{"compound": "triclinic C5H9NSe3S", "space_group": "P1, no. 1", "method": "MACE-MPA-0+D3(BJ) (machine-learned potential)", "remark": "without LO-TO splitting", "highest-frequency Γ mode without LO–TO splitting [cm-1]": 3054}
{"compound": "tetragonal Co3Ni", "space_group": "P4/mmm, no. 123", "method": "DFT-PBEsol", "remark": "without LO-TO splitting", "highest-frequency Γ mode without LO–TO splitting [cm-1]": 260}
{"compound": "CaZn2S3", "space_group": "C2/m", "method": "DFT-HSE06", "remark": "without LO-TO splitting", "highest-frequency Γ mode without LO–TO splitting [cm-1]": 308}
{"compound": "tetragonal GaHfMn", "space_group": "I4mm, no. 107", "method": "DFT-PBEsol", "remark": "without LO-TO splitting", "highest-frequency Γ mode without LO–TO splitting [cm-1]": 240}
{"compound": "trigonal Al4AsGa2P5", "space_group": "P3m1, no. 156", "method": "PET-OMAD-S (machine-learned potential)", "remark": "without LO-TO splitting", "highest-frequency Γ mode without LO–TO splitting [cm-1]": 456}
{"compound": "BaLaTi2S5", "space_group": "P4/mmm", "method": "DFT-PBEsol", "remark": "without LO-TO splitting", "highest-frequency Γ mode without LO–TO splitting [cm-1]": 432}
{"compound": "MgPbSSe", "space_group": "P-6m2", "system": "+1.6% biaxial strain in the (0001) plane", "method": "DFT-PBEsol", "remark": "without LO-TO splitting", "highest-frequency Γ mode without LO–TO splitting [cm-1]": 341}
{"compound": "monoclinic CsH2O8P2Sc", "space_group": "P21/c, no. 14", "system": "uniaxial [100] strain of +4.5%", "method": "DFT-r2SCAN", "remark": "without LO-TO splitting", "highest-frequency Γ mode without LO–TO splitting [cm-1]": 3653}
{"compound": "rhombohedral Cl6PdRa", "space_group": "R-3m, no. 166", "method": "DFT-PBEsol", "remark": "without LO-TO splitting", "highest-frequency Γ mode without LO–TO splitting [cm-1]": 319}
{"compound": "monoclinic Mo3Nb2Ta", "space_group": "P2/m, no. 10", "method": "PET-MAD-S 1.6 (machine-learned potential)", "remark": "without LO-TO splitting", "highest-frequency Γ mode without LO–TO splitting [cm-1]": 198}
{"compound": "Pb7Bi3O2", "space_group": "I4/mmm", "method": "MACE-MPA-0 (machine-learned potential)", "remark": "without LO-TO splitting", "highest-frequency Γ mode without LO–TO splitting [cm-1]": 206}
{"compound": "orthorhombic ordered MgSe0.125Te0.875", "space_group": "Pmm2, no. 25", "method": "DFT-PBEsol", "remark": "without LO-TO splitting", "highest-frequency Γ mode without LO–TO splitting [cm-1]": 288}
{"compound": "TiPt2Al", "space_group": "P4/mmm", "system": "-1% biaxial strain in the (001) plane", "method": "DFT-PBEsol", "remark": "without LO-TO splitting", "highest-frequency Γ mode without LO–TO splitting [cm-1]": 352}
{"compound": "monoclinic Ag2SbSnTe4", "space_group": "P2/m, no. 10", "method": "PET-OMat-S (machine-learned potential)", "remark": "without LO-TO splitting", "highest-frequency Γ mode without LO–TO splitting [cm-1]": 133}
{"compound": "orthorhombic MoPt14V", "space_group": "Imm2, no. 44", "method": "PET-OMat-S (machine-learned potential)", "remark": "without LO-TO splitting", "highest-frequency Γ mode without LO–TO splitting [cm-1]": 188}
{"compound": "rhombohedral ordered Hg0.25Zn0.75S0.5Se0.5", "space_group": "R3m, no. 160", "method": "MACE-MPA-0 (machine-learned potential)", "remark": "without LO-TO splitting", "highest-frequency Γ mode without LO–TO splitting [cm-1]": 302}
{"compound": "BaMg2Si2O7", "space_group": "C2/c", "system": "+1.5% biaxial strain in the (001) plane", "method": "DFT-PBEsol", "remark": "without LO-TO splitting", "highest-frequency Γ mode without LO–TO splitting [cm-1]": 1011}
{"compound": "Ag3CuAl4", "space_group": "Pmmm", "method": "EAM (force field)", "remark": "without LO-TO splitting", "highest-frequency Γ mode without LO–TO splitting [cm-1]": 273}
{"compound": "Ru2AgNiAl4", "space_group": "P4mm", "method": "PET-OMat-S (machine-learned potential)", "remark": "without LO-TO splitting", "highest-frequency Γ mode without LO–TO splitting [cm-1]": 361}
{"compound": "cubic As3SnV12", "space_group": "Fm-3, no. 202", "method": "PET-MAD-S 1.6 (machine-learned potential)", "remark": "without LO-TO splitting", "highest-frequency Γ mode without LO–TO splitting [cm-1]": 289}
{"compound": "trigonal C3MoTaTi", "space_group": "P3m1, no. 156", "method": "MACE-MPA-0 (machine-learned potential)", "remark": "without LO-TO splitting", "highest-frequency Γ mode without LO–TO splitting [cm-1]": 623}
{"compound": "tetragonal Hf7Ta", "space_group": "I4/mmm, no. 139", "method": "PET-MAD-S 1.6 (machine-learned potential)", "remark": "without LO-TO splitting", "highest-frequency Γ mode without LO–TO splitting [cm-1]": 130}
{"compound": "cubic CSiTi3", "space_group": "Pm-3m, no. 221", "method": "SevenNet-l3i5 (machine-learned potential)", "remark": "without LO-TO splitting", "highest-frequency Γ mode without LO–TO splitting [cm-1]": 628}
{"compound": "trigonal ordered Hf0.5Ti2.5C2", "space_group": "P3m1, no. 156", "method": "GFN1-xTB (tight binding)", "remark": "without LO-TO splitting", "highest-frequency Γ mode without LO–TO splitting [cm-1]": 523}